formula; system; theory; remark; lattice kinetic energy of the slab at time 1.2 fs [eV]; lattice kinetic energy of the slab at time 7.1 fs [eV]; lattice kinetic energy of the slab at time 13 fs [eV]; lattice kinetic energy of the slab at time 19.1 fs [eV]; lattice kinetic energy of the slab at time 25.7 fs [eV]; lattice kinetic energy of the slab at time 32.9 fs [eV]
Cl-covered Si(111) with one Cl adsorbed on each first-layer Si atom; one impact of a neutral 25 eV Ar atom, incident along the surface normal, on a trajectory passing 1.72 Å from the Cl atom 2.1 Å above the top and 1.72 Å from the Si atom at the top, substrate at 0 K, depth measured down from the topmost host atom, negative above it; r2SCAN molecular dynamics; one trajectory, not a mean; 0.00; 0.00; 0.00; 0.12; 1.22; 3.88